Cu-first type-A NiSi2 contact to 3 × 10²⁰ cm⁻³ doped Si
functional: our DFT code (r²SCAN)
Fermi level's depth in the slab's own bands: 0.00 eV
log10 of the n-type contact resistivity: -9.27 Ω cm²
log10 of the p-type contact resistivity: -8.37 Ω cm²

CoSi2 on Si, type B, 2/3 B in plane 1, doped to 2.5 × 10²⁰ cm⁻³
functional: VASP (PBE)
Fermi level's depth in the slab's own bands: 0.16 eV
log10 of the n-type contact resistivity: -8.19 Ω cm²
log10 of the p-type contact resistivity: -9.24 Ω cm²